- amorphous InGaZnO<sub>4</sub>, In atom (bonded to 6 O; 2.94 Å from the defect) at interstitial H (charge -1; as H on metal; nearest metals Ga at 1.8 Å, In at 2.0 Å, Ga at 2.9 Å, In at 2.9 Å and In at 3.0 Å): HSE06 on r2SCAN geometries (remark: such values missed their lab check, which had only other elements; a learned potential made the glass; usually not the lowest form at this charge; the sign means little, as η is near 1) quadrupole coupling C_Q of ¹¹⁵In -142 MHz